First-principles data

[r²SCAN+D3(BJ)-ATM] Al5PAs3Sb (space group Imm2): formation energy from the elements = -0.53 eV atom⁻¹
[LDA] tetragonal ordered BaS0.25Se0.75 (space group No. 123) (remark: doubtful): CBM effective mass = 0.39 mₑ
[WC] tetragonal ordered KLiS0.5Te0.5 (space group No. 99): volume per atom = 25.1 Å^3/atom
[rev-vdW-DF2] Pd2InAl (space group Fm-3m): formation energy from the elements = -0.58 eV atom⁻¹